Computed values

| formula | symmetry | system | functional | remark | result |
|---|---|---|---|---|---|
| ordered Al₀.₇₅In₀.₂₅As | P-43m, No. 215 | +0.5% uniaxial strain along [110] | MACE-MPA-0+D3(BJ) (machine-learned potential) | - | strain energy per atom 0.156 meV/atom; uniaxial stress (tension positive) 0.417 GPa |
| V₄AlC₃ MAX phase | - | +4.5% biaxial strain in the (0001) plane | CHGNet 0.3.0 (machine-learned potential) | - | strain energy per atom 35.52 meV/atom; mean in-plane normal stress in the tension-positive convention 11.83 GPa |
| Y₂CrMnO₆ (yttrium chromium manganese oxide) | P-6m2, No. 187 | +2.4% biaxial strain in the (10-10) plane | MACE-MPA-0 (machine-learned potential) | - | strain energy per atom 9.450 meV/atom; mean in-plane normal stress in the tension-positive convention 4.738 GPa |
| Au-Pb compound Au₂Pb | Fd-3m, No. 227 | +1.6% biaxial strain in the (001) plane, other dimensions held | DFT (PBEsol) | doubtful | strain energy per atom 7.257 meV/atom |
| ordered Ba₀.₅Sr₀.₅Al₄ | Cmmm, No. 65 | -0.8% uniaxial strain along [100] | DFT (PBE) | - | strain energy per atom 0.440 meV/atom; uniaxial stress (tension positive) -0.751 GPa |
| InTe (indium telluride) | P6₃/mmc, No. 194 | -3.6% biaxial strain in the (0001) plane, other dimensions held | PBEsol+D3(BJ) | - | strain energy per atom 23.36 meV/atom; mean in-plane normal stress in the tension-positive convention -3.403 GPa |
| ordered Sn₀.₅Ge₀.₂₅Si₀.₂₅O₂ | Cmm2, No. 35 | +3% biaxial strain in the (010) plane, other dimensions held | rigid-ion Morse (force field) | - | strain energy per atom 33.68 meV/atom; mean in-plane normal stress in the tension-positive convention 16.05 GPa |
| ordered CdS₀.₅Se₀.₅ | P4/mmm, No. 123 | +1.6% uniaxial strain along [001] | MACE-MPA-0 (machine-learned potential) | - | strain energy per atom 1.426 meV/atom; uniaxial stress (tension positive) 1.240 GPa |